Computed values

At the HISS level, a Bi-for-Al substitution in sapphire (alumina) (net spin 0 μB at charge +2 and 1 μB at charge +1) (remark: such values missed their lab check) shows a vertical emission energy if radiative (electron capture at charge +2) of 4.51 eV, a vertical photoionization energy (electron release from charge +1) of 7.77 eV, a vertical emission energy if radiative (hole capture at charge +1) of 1.67 eV and a vertical photoionization energy (hole release from charge +2) of 4.94 eV.

At the r2SCAN level, the indium–platinum complex (InSi–PtSi) in diamond cubic Si (net spin 1 μB at charge 0 and 0 μB at charge -1) (remark: such energies were too low in their lab check) shows a vertical emission energy if radiative (electron capture at charge 0) of 0.07 eV, a vertical photoionization energy (electron release from charge -1) of 0.34 eV, a vertical emission energy if radiative (hole capture at charge -1) of 0.43 eV and a vertical photoionization energy (hole release from charge 0) of 0.70 eV.

At the r2SCAN level, the magnesium–silicon complex (MgSi–SiN) in beta-Si₃N₄ (on the N site with 3 Si neighbours at a mean 1.74 Å, net spin 1 μB at charge +2 and 0 μB at charge +1, in a metastable form at charge +1) (remark: it has rearranged away from the named sites; a lower electronic state was found; such energies were too low in their lab check) shows a vertical emission energy if radiative (electron capture at charge +2) of 1.47 eV, a vertical photoionization energy (electron release from charge +1) of 3.29 eV, a vertical emission energy if radiative (hole capture at charge +1) of 1.70 eV and a vertical photoionization energy (hole release from charge +2) of 3.52 eV.

According to HSE06, silver on the zirconium site (AgZr) in m-ZrO₂ (net spin 1 μB at charge +2 and 0 μB at charge +1, in a metastable form at charge +1) (remark: the same atoms are lower as another defect; such energies were too low in their lab check) has a vertical emission energy if radiative (electron capture at charge +2) of 3.79 eV.